At the DFT (LDA) level, ordered Si$_{0.5}$Ge$_{0.5}$ [P6$_{3}$mc, #186] ((10-10) in-plane biaxial strain of +0.5%) shows a strain energy of 0.644 meV atom⁻¹ and an average of the two in-plane principal stresses (tension taken as positive) of 0.991 GPa.